Calculations on In3BSbAs3 (Amm2) with DFT-HSE06 yield a theoretical smallest direct gap of 0.361 eV and a hole mass (harmonic mean over directions) of 0.068 m_e.